Calculated properties

## hexagonal La2O3 in P-3m1, nearest-neighbor V(La)–N(O) pair, charge +1, spin 1/2, on the O site with 4 La at a mean 2.39 Å, about C1 symmetry, nucleus: La with 7 O at 2.35 to 2.61 Å and 1 N at 2.96 Å, 2.96 Å from the atom with the most spin
PBEsol on HSE06 geometries results
remark: the isotropic part lacks core polarization
isotropic part of the ¹³⁹La hyperfine tensor: 32.3 MHz
b(¹³⁹La) (A∥ = a_iso + 2b): 2.09 MHz